Calculated properties

* Ge1 Mg1 Na2 Te4 (I4̄): r2SCAN mean atomic volume 35.1 Å³ per atom